Formula & Symmetry & Case & Method & Remark & Result \\
\hline
4H-silicon carbide & - & Zn substitutional on Si (Zn$_{\mathrm{Si}}$), 4H, Si(h) site, neutral charge state, 2 unpaired electrons, directionally averaged & r2SCAN + T-matrix and Boltzmann transport & this method missed its lab check; leaves out scattering by the defect's spin or reorientation; rough, as it's largely extrapolated to long waves; rough, as its electronic state depends on the k-points & lattice thermal conductivity at 300 K (1e21 defects/cm³) 68.4 W/(m K) \\
alpha-alumina & - & Zr substitutional on Al (Zr$_{\mathrm{Al}}$), charge state +1, free-carrier scattering neglected, defect concentration 1 × 10²⁰ cm⁻³ & r2SCAN + T-matrix and Boltzmann transport & this method missed its lab check on dopants that give free carriers; the defect's scattering is probably a little low & lattice thermal conductivity at 300 K (perpendicular to c) 28.7 W/(m K); lattice thermal conductivity at 300 K (along c) 28.9 W/(m K) \\
zinc-blende GaP & F-43m & interstitial O, neutral, 1e20 defects/cm³ & PBEsol (partly with r2SCAN force constants) + T-matrix and Boltzmann transport & the same calculation in r2SCAN missed its lab check; rough, as an atom is too loosely held to be harmonic & lattice thermal conductivity at 300 K (with only the defect's force-constant change, as if it had no mass) 50.7 W/(m K) \\
α-germanium & - & Sb substitutional (Sb$_{\mathrm{Ge}}$), charge state +1, free-carrier scattering neglected, defect concentration 1 × 10²⁰ cm⁻³ & PBEsol (partly with r2SCAN force constants) + T-matrix and Boltzmann transport & the same calculation in r2SCAN missed its lab check on dopants that give free carriers; the host's gap nearly or wholly closes in this functional & lattice thermal conductivity at 300 K (with only the defect's mass change) 44.1 W/(m K); lattice thermal conductivity at 300 K (with only the defect's force-constant change) 47.6 W/(m K) \\
diamond cubic silicon & - & W substitutional (W$_{\mathrm{Si}}$), uncharged, 2 unpaired e⁻ & HSE06 (partly with r2SCAN force constants) + T-matrix and Boltzmann transport & the same calculation in r2SCAN missed its lab check; leaves out scattering by the defect's spin or reorientation; from a small supercell, whose images affect the defect strongly & lattice thermal conductivity at 300 K (1e17 defects/cm³) 172 W/(m K); lattice thermal conductivity at 300 K (1e18 defects/cm³) 160 W/(m K); lattice thermal conductivity at 300 K (1e19 defects/cm³) 123 W/(m K); lattice thermal conductivity at 300 K (1e20 defects/cm³) 56.9 W/(m K) \\
alpha-gallium nitride & - & As substitutional on N (As$_{\mathrm{N}}$), uncharged defects, mean over crystal directions & r2SCAN + T-matrix and Boltzmann transport & this method missed its lab check & lattice thermal conductivity at 300 K (1e17 defects/cm³) 240 W/(m K); lattice thermal conductivity at 300 K (1e18 defects/cm³) 236 W/(m K); lattice thermal conductivity at 300 K (1e19 defects/cm³) 209 W/(m K); lattice thermal conductivity at 300 K (1e20 defects/cm³) 126 W/(m K); lattice thermal conductivity at 300 K (1e21 defects/cm³) 49.5 W/(m K) \\
diamond (carbon) & - & B substitutional (B$_{\mathrm{C}}$), charge-neutral, 1 unpaired spin & r2SCAN + T-matrix and Boltzmann transport & this method missed its lab check; leaves out scattering by the defect's spin or reorientation; the change in the bonds probably reaches beyond the atoms calculated; rough, as its electronic state depends on the k-points; the force constants are rough; sensitive to a small gap between the defect's levels & lattice thermal conductivity at 300 K (1e17 defects/cm³) 2340 W/(m K); lattice thermal conductivity at 300 K (1e18 defects/cm³) 2310 W/(m K); lattice thermal conductivity at 300 K (1e19 defects/cm³) 2080 W/(m K); lattice thermal conductivity at 300 K (1e20 defects/cm³) 1300 W/(m K); lattice thermal conductivity at 300 K (1e21 defects/cm³) 494 W/(m K) \\
β-gallium oxide & C2/m, no. 12 & H interstitial (H$_{\mathrm{i}}$), direction-averaged, q = +1, n$_{def}$ = 1e20 cm⁻³, carrier-phonon scattering not included & PBEsol (partly with r2SCAN force constants) + T-matrix and Boltzmann transport & the same calculation in r2SCAN missed its lab check on dopants that give free carriers; the defect's scattering is probably a little low; rough, as an atom is too loosely held to be harmonic & lattice thermal conductivity at 300 K (free paths limited by boundaries to 20 nm) 5.33 W/(m K); lattice thermal conductivity at 300 K (free paths limited by boundaries to 100 nm) 8.35 W/(m K); lattice thermal conductivity at 300 K (free paths limited by boundaries to 1000 nm) 12.3 W/(m K) \\
rutile tin dioxide & - & V_Sn, q = -4, w/o free-carrier scattering, directional avg. & PBEsol (partly with r2SCAN force constants) + T-matrix and Boltzmann transport & the same calculation in r2SCAN missed its lab check on dopants that give free carriers; the defect's scattering is probably a little low; the change in the bonds probably reaches beyond the atoms calculated; a lower structure may have been missed; this charge state may not be the stable one & lattice thermal conductivity at 300 K (1e17 defects/cm³) 38.3 W/(m K); lattice thermal conductivity at 300 K (1e18 defects/cm³) 37.8 W/(m K); lattice thermal conductivity at 300 K (1e19 defects/cm³) 34.0 W/(m K); lattice thermal conductivity at 300 K (1e20 defects/cm³) 20.0 W/(m K); lattice thermal conductivity at 300 K (1e21 defects/cm³) 7.12 W/(m K) \\
cubic BAs & F-43m & Mo on B's site, charge +1, 2 unpaired electrons, no free-carrier scattering, 1e20 defects/cm³ & PBEsol (partly with r2SCAN force constants) + T-matrix and Boltzmann transport & the same calculation in r2SCAN missed its lab check on dopants that give free carriers; leaves out scattering by the defect's spin or reorientation; from a small supercell, whose images affect the defect strongly & lattice thermal conductivity at 300 K (with only the defect's mass change) 177 W/(m K); lattice thermal conductivity at 300 K (with only the defect's force-constant change) 125 W/(m K) \\
rutile germanium dioxide & P4$_{2}$/mnm, no. 136 & V_Ge, charge state -4, free-carrier scattering neglected, defect concentration 1 × 10²⁰ cm⁻³ & PBEsol (partly with r2SCAN force constants) + T-matrix and Boltzmann transport & the same calculation in r2SCAN missed its lab check on dopants that give free carriers; the defect's scattering is probably a little low; the change in the bonds probably reaches beyond the atoms calculated; a lower structure may have been missed; this charge state may not be the stable one & lattice thermal conductivity at 300 K (perpendicular to c) 24.4 W/(m K); lattice thermal conductivity at 300 K (along c) 37.4 W/(m K) \\
zinc-blende GeSi & - & Au substitutional on Ge (Au$_{\mathrm{Ge}}$), ordered structure, -1 charge state, defect concentration 1×10²⁰ cm⁻³, electron-phonon scattering neglected & HSE06 (partly with r2SCAN force constants) + T-matrix and Boltzmann transport & the same calculation in r2SCAN missed its lab check on dopants that give free carriers; rough, as its electronic state depends on the k-points; the real, disordered material conducts heat much less well; the force constants are rough & lattice thermal conductivity at 300 K (with only the defect's mass change) 48.8 W/(m K); lattice thermal conductivity at 300 K (with only the defect's force-constant change) 34.4 W/(m K) \\
zinc-blende aluminum phosphide & F$\bar{4}$3m, no. 216 & Ge substitutional on Al (Ge$_{\mathrm{Al}}$), charge state +1, free-carrier scattering neglected, defect concentration 1 × 10²⁰ cm⁻³ & r2SCAN + T-matrix and Boltzmann transport & this method missed its lab check on dopants that give free carriers; the defect's scattering is probably a little low & lattice thermal conductivity at 300 K (with only the defect's force-constant change) 94.8 W/(m K) \\
c-indium oxide & - & La substitutional on In (La$_{\mathrm{In}}$), In(C2) site, charge q = 0, n$_{def}$ = 1e20 cm⁻³ & HSE06 (partly with r2SCAN force constants) + T-matrix and Boltzmann transport & the same calculation in r2SCAN missed its lab check & lattice thermal conductivity at 300 K (with only the defect's mass change) 12.7 W/(m K); lattice thermal conductivity at 300 K (with only the defect's force-constant change) 11.8 W/(m K) \\
wurtzite aluminum nitride & P6$_{3}$mc, no. 186 & Mo interstitial (Mo$_{\mathrm{i}}$), charge state 0, defect concentration 1×10²⁰ cm⁻³, orientational average & PBEsol (partly with r2SCAN force constants) + T-matrix and Boltzmann transport & the same calculation in r2SCAN missed its lab check; from a small supercell, whose images affect the defect strongly & lattice thermal conductivity at 300 K (with only the defect's force-constant change, as if it had no mass) 174 W/(m K) \\
monoclinic hafnium oxide & P2$_{1}$/c, no. 14 & C substitutional on O (C$_{\mathrm{O}}$), threefold-coordinated O site, -2 charge state, free-carrier scattering neglected, defect concentration 1×10²⁰ cm⁻³, directionally averaged & HSE06 (partly with r2SCAN force constants) + T-matrix and Boltzmann transport & the same calculation in r2SCAN missed its lab check on dopants that give free carriers; the defect's scattering is probably a little low; the host's anharmonic force constants fit less well than usual & lattice thermal conductivity at 300 K (with only the defect's force-constant change) 10.9 W/(m K) \\